formula & space group & functional & 4d orbital population per Ag atom (occupied states) & normalized first moment of the occupied Ag 4d projected density of states about E$_{F}$ [eV] & 5d orbital population per Au atom (occupied states) & normalized first moment of the occupied Au 5d projected density of states about E$_{F}$ [eV] & 4s orbital population per As atom (occupied states) & normalized first moment of the occupied As 4s projected density of states about E$_{F}$ [eV] \\
\hline
Sr$_{2}$AgAu$_{3}$As$_{4}$ & P$\bar{4}$m2 & r2SCAN & 9.8 & -4.87 & 9.6 & -5.00 & 1.8 & -11.10 \\